| Compound | Space group | Functional | Result |
|---|---|---|---|
| FeRhPtCu | F-43m | DFT (r2SCAN) | elastic stiffness constant C11 269 GPa; elastic stiffness constant C12 196 GPa; elastic stiffness constant C44 135 GPa |
| YMgPtAu | F-43m | DFT (r2SCAN) | computed electronic band gap E_g with SOC included 0.00 eV |